{"compound": "one adsorbed Pt atom on an Ti(0001) substrate", "method": "RPBE", "remark": "the same calculation in r2SCAN+rVV10 missed its lab check on metal adatoms", "adatom adsorption energy, E_ads = E(slab+atom) − E(slab) − E(atom) [eV]": -6.574}
{"compound": "isolated Ru atom adsorbed on Mo(110) covered by two pseudomorphic Nb overlayers", "method": "PBEsol", "remark": "the same calculation in r2SCAN+rVV10 missed its lab check on metal adatoms; the added element's arrangement is assumed", "adatom adsorption energy, E_ads = E(slab+atom) − E(slab) − E(atom) [eV]": -6.832}
{"compound": "a single Ir adatom on Ir(111) with Si in a quarter of its top layer", "method": "r2SCAN+rVV10", "remark": "this method missed its lab check on metal adatoms; the program warned about an electronic state; the added element's arrangement is assumed", "adatom adsorption energy, E_ads = E(slab+atom) − E(slab) − E(atom) [eV]": -6.259}
{"compound": "a single H adatom on Rh(111)", "method": "PBEsol", "remark": "not checked against measurements", "adatom adsorption energy, E_ads = E(slab+atom) − E(slab) − E(atom) [eV]": -3.050}